Computed values

orthorhombic LiSnBr3 (#36) / r²SCAN+rVV10 / electrostatic potential step across the monolayer: 0.32 eV / single-layer thickness (outermost atoms, center to center): 3.15 Å / bulk interlayer spacing: 5.48 Å / shortest interatomic distance between layers: 3.42 Å